First-principles data

Within rVV10, a (100)-oriented AuNb surface [Cmme, no. 67] (7.2-Å-thick slab) is found to have a WF of 4.8 eV. A (010) film of Au2Zn2Al (about 14 Å thick (on the ordered crystal's own axes), with Ni for the outermost Au) was studied in r2SCAN (remark: doubtful: the cells may differ in a second way, such as a distortion that only some of them made, so their differences needn't come from the stated change), where its WF equals 4.6 eV.